formula, symmetry, theory, static dielectric constant ε0
IO5TaW, Cm, r2SCAN+rVV10, 27.0